First-principles data

r2SCAN with HSE06 band edges run on VTa9O25 (I-4), O vacancy, 8g (0.18, 0.78, 0.01) (remark: further charges may be stable) finished: ZPL energy for hole capture by the +1 charge state = 3.12 eV, Franck–Condon relaxation energy on hole trapping by the +1 charge state = 1.04 eV, mean phonon energy ħω for hole capture at q = +1 = 90 meV, lower limit of the Huang-Rhys parameter for hole capture at q = +1 = 11.5, classical energy barrier for hole capture by multiphonon emission at charge +1 = 1.03 eV, peak photon energy emitted if hole capture by the +1 charge state is radiative = 2.07 eV
r2SCAN run on TiSrGeO5 (P2_1/c), neutral Ge vacancy, germanium-rich environment finished: variation of the total magnetic moment = 0.0 Bohr magnetons
r2SCAN run on BaCu2SnS4 (CBTS) (P3_121), (0001) surface plane, terminated by half a layer of Ba, with S beneath, from the bulk band edges finished: ionisation energy = 3.47 eV
HSE06 run on CuSb2F12 (copper(II) hexafluoroantimonate) (P-1) finished: calculated monolayer bandgap E_g = 4.72 eV
r2SCAN+rVV10 run on AuBa6As2 (C2/m) finished: E_exfol = 33.8 meV Å⁻², exfoliation energy = 220 meV/atom, density of states D(E_F) of the free-standing layer = 1.12 per eV per atom, Φ_monolayer = 2.69 eV, monolayer thickness excluding van der Waals radii = 3.56 Å
r2SCAN+rVV10 with HSE06 band edges run on příbramite (CuSbSe2) (Pnma), Sb on Cu's site, in the growth that favours it most (remark: further charges may be stable) finished: formation energy with the Fermi level at midgap = 1.92 eV
HSE06 run on WAlO4(111) (Cmmm), terminated by 2 O, with AlW beneath, from the bulk band edges finished: electron affinity (EA) = 3.66 eV
r2SCAN run on ZnSc3N(100) (Pm-3m), Sc2N-terminated, with ScZn beneath and, on the other side, ScZn-terminated, with Sc2N beneath finished: surface energy averaged over both terminations = 1.46 J m-2, average isotropic surface stress (positive = tensile) = 0.8 N/m
r2SCAN+rVV10 with HSE06 band edges run on Cd4MgTe5 (R3m), Cd self-interstitial, defect formation energy minimized over growth conditions finished: formation energy (charge +2, Fermi level at VBM) = -0.63 eV, formation energy (charge 0, Fermi level at VBM) = 2.27 eV
r2SCAN run on kesterite CZTS(110), S-terminated, with CuZn beneath finished: work function Φ = 5.66 eV; vs lab value: Cu2ZnSnS4 (I-4): work function = 4.68 eV (single crystal, slight residual surface contamination, XPS)
HSE06 run on AlYSe3(20-1) (Pm), terminated by AlSe (out of AlSe2), with Se beneath, from the bulk band edges finished: ionisation energy = 6.69 eV
HSE06 run on TiCa4N4(001) (P-1), Ca-terminated, with CaN beneath, from the bulk band edges finished: electron affinity (EA) = 0.09 eV